We ran r2SCAN+D3(BJ) on the neutral point defect Va_Mo (next to 6 S) in trigonal MoVS₃Se (space group P3m1) (supercell size: 36 atoms) and found that its mean outward shift of the defect site's first shell of neighbours is 0.021 Å and its largest shift of a host atom is 0.326 Å.
When the neutral point defect S_Ni in tetragonal FeCoNi₄S₈ (space group I4̄m2) (supercell size: 28 atoms) is calculated with r²SCAN, the mean outward shift of the defect site's first shell of neighbours is 0.080 Å and the largest shift of a host atom is 0.089 Å.
We ran r²SCAN on the neutral point defect v_Cs in orthorhombic ordered Cs₀.₅Li₀.₅I (space group Immm) (supercell size: 32 atoms) and found that its mean outward shift of the defect site's first shell of neighbours is 0.034 Å and its largest shift of a host atom is 0.245 Å.
We ran r²SCAN on the neutral point defect v_Pd (9-fold site) in triclinic Pd₃Se (space group P1) (supercell size: 32 atoms) and found that its mean outward shift of the defect site's first shell of neighbours is 0.022 Å and its largest shift of a host atom is 0.266 Å.
We ran r²SCAN on a neutral Ir-on-Y antisite in Y2IrNi (space group P4/mmm) (32-atom cell) and found that its mean outward shift of the defect site's first shell of neighbours is -0.216 Å and its largest shift of a host atom is 0.353 Å.
When a neutral P vacancy in La3P2 (space group R-3m) (35-atom cell) is calculated with r²SCAN, the mean outward shift of the defect site's first shell of neighbours is 0.037 Å and the largest shift of a host atom is 0.046 Å.
We ran r²SCAN on the neutral point defect Al_Ir (next to 4 Al and 8 Ir) in tetragonal ordered Ir₃In₀.₅Al₀.₅ (space group P4/mmm) (supercell size: 32 atoms) and found that its mean outward shift of the defect site's first shell of neighbours is -0.015 Å and its largest shift of a host atom is 0.093 Å.
We ran r²SCAN on the neutral point defect v_Nb in cubic NbRh₇ (space group Fm3̄m) (supercell size: 32 atoms) and found that its mean outward shift of the defect site's first shell of neighbours is -0.015 Å and its largest shift of a host atom is 0.015 Å.
When the neutral point defect v_Ti (site 1 of 3) in orthorhombic Ti₃TaAl₈ (space group Amm2) (supercell size: 36 atoms) is calculated with r²SCAN, the mean outward shift of the defect site's first shell of neighbours is -0.029 Å and the largest shift of a host atom is 0.107 Å.
When the neutral point defect v_Pd (next to 2 Fe, 8 Pd and 2 Ti) in hexagonal Ti₃FePd₁₂ (space group P6̄m2) (supercell size: 48 atoms) is calculated with GGA-PBEsol, the mean outward shift of the defect site's first shell of neighbours is -0.043 Å and the largest shift of a host atom is 0.083 Å.
We ran GGA-PBEsol on the neutral point defect v_Te (next to 3 Cd and 1 Hg) in triclinic Cd₅HgS₄Te₂ (space group P1) (supercell size: 24 atoms) and found that its mean outward shift of the defect site's first shell of neighbours is -0.337 Å and its largest shift of a host atom is 1.184 Å.
We ran r²SCAN on a neutral Al vacancy (next to 12 Al, 1 Ru and 1 Y) in YRuAl11 (space group P-1) (26-atom cell) and found that its mean outward shift of the defect site's first shell of neighbours is -0.022 Å and its largest shift of a host atom is 0.203 Å.
We ran r²SCAN on the neutral point defect v_Hf in monoclinic HfNbNiSi₂ (space group C2/m) (supercell size: 30 atoms) and found that its mean outward shift of the defect site's first shell of neighbours is -0.030 Å and its largest shift of a host atom is 0.179 Å.
We ran r²SCAN on a neutral Ni-on-Pt antisite (site 1 of 3) in Pt5NiCu6 (space group Immm) (36-atom cell) and found that its mean outward shift of the defect site's first shell of neighbours is -0.049 Å and its largest shift of a host atom is 0.076 Å.
When the neutral point defect Mg_Ti in rhombohedral MgTi₂C (space group R3̄m) (supercell size: 28 atoms) is calculated with r²SCAN, the mean outward shift of the defect site's first shell of neighbours is 0.070 Å and the largest shift of a host atom is 0.070 Å.
We ran r²SCAN on a neutral As vacancy (5-fold site) in Sr2Cu4GeAs3 (space group P-4m2) (30-atom cell) and found that its mean outward shift of the defect site's first shell of neighbours is -0.076 Å and its largest shift of a host atom is 0.294 Å.
We ran r²SCAN on the neutral point defect v_Pb in orthorhombic Rb₂PbTe₂ (space group Ibam) (supercell size: 30 atoms) and found that its mean outward shift of the defect site's first shell of neighbours is 0.117 Å and its largest shift of a host atom is 0.727 Å.
We ran r²SCAN on the neutral point defect v_S (site 6 of 6) in monoclinic ordered Mg₀.₃₇₅Cd₀.₆₂₅S₀.₇₅Se₀.₂₅ (space group Cm) (supercell size: 32 atoms) and found that its mean outward shift of the defect site's first shell of neighbours is -0.160 Å and its largest shift of a host atom is 0.634 Å.
When the neutral point defect v_N in trigonal Ca₉Bi₃N₂ (space group P3̄m1) (supercell size: 28 atoms) is calculated with r²SCAN, the mean outward shift of the defect site's first shell of neighbours is 0.108 Å and the largest shift of a host atom is 0.126 Å.
We ran r²SCAN on the neutral point defect Nb_W (site 2 of 3) in tetragonal ordered Ta₀.₂Nb₀.₈W (space group P4/mmm) (supercell size: 40 atoms) and found that its mean outward shift of the defect site's first shell of neighbours is 0.020 Å and its largest shift of a host atom is 0.020 Å.
When the neutral point defect v_Ni in cubic ZrPtNi₄ (space group F4̄3m) (supercell size: 24 atoms) is calculated with r²SCAN, the mean outward shift of the defect site's first shell of neighbours is -0.040 Å and the largest shift of a host atom is 0.043 Å.
We ran r²SCAN on a neutral O vacancy in Sc2NO (space group R-3m) (28-atom cell) and found that its mean outward shift of the defect site's first shell of neighbours is 0.029 Å and its largest shift of a host atom is 0.034 Å.
We ran r²SCAN on a neutral Mg-on-Ni antisite in Mg2Ni3Si (space group R-3m) (24-atom cell) and found that its mean outward shift of the defect site's first shell of neighbours is 0.065 Å and its largest shift of a host atom is 0.159 Å.
When the neutral point defect v_Cu in tetragonal MgTiCu₄In₂ (space group P4/mmm) (supercell size: 32 atoms) is calculated with r²SCAN (remark: doubtful: the result may have an error that comes from the set-up or the analysis), the mean outward shift of the defect site's first shell of neighbours is -0.027 Å.
When a neutral Se-on-S antisite in In2Ga2SSe3 (space group P3m1) (32-atom cell) is calculated with r2SCAN+D3(BJ), the mean outward shift of the defect site's first shell of neighbours is 0.028 Å and the largest shift of a host atom is 0.032 Å.
When the neutral point defect Zn_Ga in rhombohedral ordered ZnGa₁.₅Al₀.₅O₄ (space group R3̄m) (supercell size: 28 atoms) is calculated with r²SCAN, the mean outward shift of the defect site's first shell of neighbours is 0.049 Å and the largest shift of a host atom is 0.055 Å.
When the neutral point defect Ni_Pd (next to 4 Fe, 2 Ni and 6 Pd) in monoclinic FePd₂Ni (space group P2/m) (supercell size: 32 atoms) is calculated with GGA-PBEsol, the mean outward shift of the defect site's first shell of neighbours is -0.043 Å and the largest shift of a host atom is 0.058 Å.
When the neutral point defect v_Ni in tetragonal Zr₂Pt₃NiSi₄ (space group P4̄m2) (supercell size: 40 atoms) is calculated with r²SCAN, the mean outward shift of the defect site's first shell of neighbours is -0.104 Å and the largest shift of a host atom is 0.106 Å.
When the neutral point defect v_F in tetragonal Sr₂FeO₃F (space group I4mm) (supercell size: 28 atoms) is calculated with HSE, the mean outward shift of the defect site's first shell of neighbours is -0.009 Å and the largest shift of a host atom is 0.362 Å.
When the neutral point defect v_Li in cubic LiBr (space group F4̄3m) (supercell size: 54 atoms) is calculated with r²SCAN, the mean outward shift of the defect site's first shell of neighbours is 0.063 Å and the largest shift of a host atom is 0.063 Å.
When the neutral point defect Zr_V in rhombohedral Zr₂VAl₃ (space group R3̄m) (supercell size: 24 atoms) is calculated with GGA-PBEsol, the mean outward shift of the defect site's first shell of neighbours is 0.093 Å and the largest shift of a host atom is 0.101 Å.
When the neutral point defect v_Al in cubic MnAuCuAl (space group F4̄3m) (supercell size: 32 atoms) is calculated with r²SCAN, the mean outward shift of the defect site's first shell of neighbours is -0.050 Å and the largest shift of a host atom is 0.067 Å.